First-principles data

At the AMSET without the carriers' screening of phonons (r2SCAN's bands fitted to HSE06's, with spin-orbit coupling) level, AgZn2InTe4 in I-42m shows a Seebeck coefficient calculated with AMSET at 600 K and an electron concentration of 10¹⁹ cm⁻³ of -131 uV/K, a polar optical phonon scattering rate of electrons in the pure crystal at 600 K of 40.5 per ps and a relative contribution of polar optical phonons to electron scattering in the pure crystal at 600 K of 94 %.
According to AMSET, without screening, in r2SCAN with spin-orbit coupling, chalcopyrite AlCuTe$_2$ (temperature: 600, carriers: electrons, doping: 19) has a Seebeck coefficient calculated with AMSET at 600 K and an electron concentration of 10¹⁹ cm⁻³ of -348 uV/K.
At the AMSET without the carriers' screening of phonons (r2SCAN's bands fitted to HSE06's, with spin-orbit coupling) level, SnBi$_2$Te$_4$ in R-3m shows a Seebeck coefficient calculated with AMSET at 600 K and an electron concentration of 10¹⁹ cm⁻³ of 15 uV/K, a polar optical phonon scattering rate of electrons in the pure crystal at 600 K of 73.3 per ps, a relative contribution of polar optical phonons to electron scattering in the pure crystal at 600 K of 88 % and an AMSET n-type conductivity at 600 K for n = 10¹⁹ cm⁻³ of 399 S/cm.
According to AMSET without the carriers' screening of phonons (r2SCAN's bands fitted to HSE06's, with spin-orbit coupling), AgCuCdSiTe4 in I-4 has a Seebeck coefficient calculated with AMSET at 600 K and an electron concentration of 10¹⁹ cm⁻³ of -200 uV/K and a polar optical phonon scattering rate of electrons in the pure crystal at 600 K of 32.3 per ps.
According to AMSET without the carriers' screening of phonons (r2SCAN's bands fitted to HSE06's, with spin-orbit coupling), LiSbTeO6 in R3 (temperature: 600, bands: hse06, carriers: electrons, doping: 19) has a Seebeck coefficient calculated with AMSET at 600 K and an electron concentration of 10¹⁹ cm⁻³ of -260 uV/K, a peak n-type thermoelectric power factor S²σ at 600 K from AMSET of 2.0 μW/(cm K²), an n-type PF_max at 600 K (AMSET, best axis) of 2.6 μW/(cm K²), a best-to-worst-axis S²σ ratio at 600 K from AMSET, at the electron concentration that maximizes the best-axis S²σ of 1.5 and a peak dimensionless figure of merit for electron carriers at 600 K with an assumed phonon thermal conductivity κ$_{ph}$ of 0.11.
According to AMSET without the carriers' screening of phonons (r2SCAN's bands fitted to HSE06's, with spin-orbit coupling), Bi2Te2S in R-3m has a Seebeck coefficient calculated with AMSET at 600 K and an electron concentration of 10¹⁹ cm⁻³ of -301 uV/K and a polar optical phonon scattering rate of electrons in the pure crystal at 600 K of 93.9 per ps.
According to AMSET without the carriers' screening of phonons (r2SCAN's bands fitted to HSE06's, with spin-orbit coupling), kawazulite (Bi$_2$Te$_2$Se) has a Seebeck coefficient calculated with AMSET at 600 K and an electron concentration of 10¹⁹ cm⁻³ of -199 uV/K and a polar optical phonon scattering rate of electrons in the pure crystal at 600 K of 73.5 per ps.
According to AMSET without the carriers' screening of phonons (r2SCAN's bands fitted to HSE06's, with spin-orbit coupling), Ga$_2$Sr$_3$P$_4$ in C2/c (temperature: 600, bands: hse06, carriers: electrons, doping: 19) has a Seebeck coefficient calculated with AMSET at 600 K and an electron concentration of 10¹⁹ cm⁻³ of -400 uV/K, a peak n-type thermoelectric power factor S²σ at 600 K from AMSET of 7.7 μW/(cm K²), an n-type PF_max at 600 K (AMSET, best axis) of 8.3 μW/(cm K²), a best-to-worst-axis S²σ ratio at 600 K from AMSET, at the electron concentration that maximizes the best-axis S²σ of 1.2 and a peak dimensionless figure of merit for electron carriers at 600 K with an assumed phonon thermal conductivity κ$_{ph}$ of 0.34.
At the AMSET without the carriers' screening of phonons (r2SCAN's bands fitted to HSE06's, with spin-orbit coupling) level, defect chalcopyrite In$_2$ZnTe$_4$ shows a Seebeck coefficient calculated with AMSET at 600 K and an electron concentration of 10¹⁹ cm⁻³ of -245 uV/K, a polar optical phonon scattering rate of electrons in the pure crystal at 600 K of 57.4 per ps, a relative contribution of polar optical phonons to electron scattering in the pure crystal at 600 K of 91 % and an AMSET n-type conductivity at 600 K for n = 10¹⁹ cm⁻³ of 135 S/cm.
At the AMSET without the carriers' screening of phonons (r2SCAN's bands fitted to HSE06's, with spin-orbit coupling) level, Sb$_2$TeSe$_2$ in C2/m shows a Seebeck coefficient calculated with AMSET at 600 K and an electron concentration of 10¹⁹ cm⁻³ of -273 uV/K, a polar optical phonon scattering rate of electrons in the pure crystal at 600 K of 88.7 per ps and a relative contribution of polar optical phonons to electron scattering in the pure crystal at 600 K of 92 %.
According to AMSET without the carriers' screening of phonons (r2SCAN's bands fitted to HSE06's, with spin-orbit coupling), HgMgSe$_2$ in Pmn2$_1$ (temperature: 600, bands: hse06, carriers: electrons, doping: 19) has a Seebeck coefficient calculated with AMSET at 600 K and an electron concentration of 10¹⁹ cm⁻³ of -158 uV/K, a peak n-type thermoelectric power factor S²σ at 600 K from AMSET of 2.6 μW/(cm K²), an n-type PF_max at 600 K (AMSET, best axis) of 3.0 μW/(cm K²), a best-to-worst-axis S²σ ratio at 600 K from AMSET, at the electron concentration that maximizes the best-axis S²σ of 1.3 and a peak dimensionless figure of merit for electron carriers at 600 K with an assumed phonon thermal conductivity κ$_{ph}$ of 0.14.
According to AMSET without the carriers' screening of phonons (r2SCAN's bands fitted to HSE06's, with spin-orbit coupling), Ga$_2$CuAsTe$_2$ in I-4m2 has a Seebeck coefficient calculated with AMSET at 600 K and an electron concentration of 10¹⁹ cm⁻³ of -222 uV/K and a polar optical phonon scattering rate of electrons in the pure crystal at 600 K of 14.9 per ps.
At the AMSET without the carriers' screening of phonons (r2SCAN's bands fitted to HSE06's, with spin-orbit coupling) level, InScTe$_3$ in R3m (temperature: 600, bands: hse06, carriers: electrons, doping: 19) shows a Seebeck coefficient calculated with AMSET at 600 K and an electron concentration of 10¹⁹ cm⁻³ of -397 uV/K, a peak n-type thermoelectric power factor S²σ at 600 K from AMSET of 17.5 μW/(cm K²), an n-type PF_max at 600 K (AMSET, best axis) of 18.5 μW/(cm K²), a best-to-worst-axis S²σ ratio at 600 K from AMSET, at the electron concentration that maximizes the best-axis S²σ of 1.2 and a peak dimensionless figure of merit for electron carriers at 600 K with an assumed phonon thermal conductivity κ$_{ph}$ of 0.72.
At the AMSET without the carriers' screening of phonons (r2SCAN's bands fitted to HSE06's, with spin-orbit coupling) level, In$_2$BaSb$_4$ in Pnma shows a Seebeck coefficient calculated with AMSET at 600 K and an electron concentration of 10¹⁹ cm⁻³ of -312 uV/K, a polar optical phonon scattering rate of electrons in the pure crystal at 600 K of 59.3 per ps and a relative contribution of polar optical phonons to electron scattering in the pure crystal at 600 K of 92 %.
According to AMSET without the carriers' screening of phonons (r2SCAN's bands fitted to HSE06's, with spin-orbit coupling), Bi$_2$OSe$_2$ in C2/m has a Seebeck coefficient calculated with AMSET at 600 K and an electron concentration of 10¹⁹ cm⁻³ of -423 uV/K and a polar optical phonon scattering rate of electrons in the pure crystal at 600 K of 235.0 per ps.
According to AMSET without the carriers' screening of phonons (r2SCAN's bands fitted to HSE06's, with spin-orbit coupling), SbSiTe3 in R-3 has a Seebeck coefficient calculated with AMSET at 600 K and an electron concentration of 10¹⁹ cm⁻³ of -194 uV/K and a polar optical phonon scattering rate of electrons in the pure crystal at 600 K of 60.4 per ps.
According to AMSET without the carriers' screening of phonons (r2SCAN's bands fitted to HSE06's, with spin-orbit coupling), ScBiTe$_3$ in P2/m (temperature: 600, bands: hse06, carriers: electrons, doping: 19) has a Seebeck coefficient calculated with AMSET at 600 K and an electron concentration of 10¹⁹ cm⁻³ of -309 uV/K, a peak n-type thermoelectric power factor S²σ at 600 K from AMSET of 10.2 μW/(cm K²), an n-type PF_max at 600 K (AMSET, best axis) of 19.7 μW/(cm K²), a best-to-worst-axis S²σ ratio at 600 K from AMSET, at the electron concentration that maximizes the best-axis S²σ of 35.3 and a peak dimensionless figure of merit for electron carriers at 600 K with an assumed phonon thermal conductivity κ$_{ph}$ of 0.40.
According to AMSET without the carriers' screening of phonons (r2SCAN's bands fitted to HSE06's, with spin-orbit coupling), Cu2MgSiSe2S2 in Pmn21 (temperature: 600, bands: hse06, carriers: electrons, doping: 19) has a Seebeck coefficient calculated with AMSET at 600 K and an electron concentration of 10¹⁹ cm⁻³ of -207 uV/K, a peak n-type thermoelectric power factor S²σ at 600 K from AMSET of 5.1 μW/(cm K²), an n-type PF_max at 600 K (AMSET, best axis) of 5.9 μW/(cm K²), a best-to-worst-axis S²σ ratio at 600 K from AMSET, at the electron concentration that maximizes the best-axis S²σ of 1.4 and a peak dimensionless figure of merit for electron carriers at 600 K with an assumed phonon thermal conductivity κ$_{ph}$ of 0.26.
At the AMSET without the carriers' screening of phonons (r2SCAN's bands fitted to HSE06's, with spin-orbit coupling) level, HgCu$_2$SiTe$_2$S$_2$ in C2 shows a Seebeck coefficient calculated with AMSET at 600 K and an electron concentration of 10¹⁹ cm⁻³ of -197 uV/K, a polar optical phonon scattering rate of electrons in the pure crystal at 600 K of 56.8 per ps and a relative contribution of polar optical phonons to electron scattering in the pure crystal at 600 K of 93 %.
At the AMSET without the carriers' screening of phonons (r2SCAN's bands fitted to HSE06's, with spin-orbit coupling) level, BiTaO4 in Pnna (temperature: 600, bands: hse06, carriers: electrons, doping: 19) shows a Seebeck coefficient calculated with AMSET at 600 K and an electron concentration of 10¹⁹ cm⁻³ of -438 uV/K, a peak n-type thermoelectric power factor S²σ at 600 K from AMSET of 2.6 μW/(cm K²), an n-type PF_max at 600 K (AMSET, best axis) of 4.0 μW/(cm K²), a best-to-worst-axis S²σ ratio at 600 K from AMSET, at the electron concentration that maximizes the best-axis S²σ of 3.2 and a peak dimensionless figure of merit for electron carriers at 600 K with an assumed phonon thermal conductivity κ$_{ph}$ of 0.14.
According to AMSET without the carriers' screening of phonons (r2SCAN's bands fitted to HSE06's, with spin-orbit coupling), Cu2ZnSiTe2Se2 in C2 has a Seebeck coefficient calculated with AMSET at 600 K and an electron concentration of 10¹⁹ cm⁻³ of -259 uV/K, a polar optical phonon scattering rate of electrons in the pure crystal at 600 K of 33.1 per ps and a relative contribution of polar optical phonons to electron scattering in the pure crystal at 600 K of 87 %.
According to AMSET without the carriers' screening of phonons (r2SCAN's bands fitted to HSE06's, with spin-orbit coupling), chalcopyrite CdSiAs$_2$ has a Seebeck coefficient calculated with AMSET at 600 K and an electron concentration of 10¹⁹ cm⁻³ of -288 uV/K, a polar optical phonon scattering rate of electrons in the pure crystal at 600 K of 34.4 per ps, a relative contribution of polar optical phonons to electron scattering in the pure crystal at 600 K of 90 % and an AMSET n-type conductivity at 600 K for n = 10¹⁹ cm⁻³ of 160 S/cm.
According to AMSET without the carriers' screening of phonons (r2SCAN's bands fitted to HSE06's, with spin-orbit coupling), GaCdAgTe$_3$ in Cc (temperature: 600, bands: hse06, carriers: electrons, doping: 19) has a Seebeck coefficient calculated with AMSET at 600 K and an electron concentration of 10¹⁹ cm⁻³ of -122 uV/K.
According to AMSET without the carriers' screening of phonons (r2SCAN's bands fitted to HSE06's, with spin-orbit coupling), rucklidgeite (Bi$_2$PbTe$_4$) has a Seebeck coefficient calculated with AMSET at 600 K and an electron concentration of 10¹⁹ cm⁻³ of -145 uV/K, a polar optical phonon scattering rate of electrons in the pure crystal at 600 K of 70.9 per ps, a relative contribution of polar optical phonons to electron scattering in the pure crystal at 600 K of 92 % and an AMSET n-type conductivity at 600 K for n = 10¹⁹ cm⁻³ of 233 S/cm.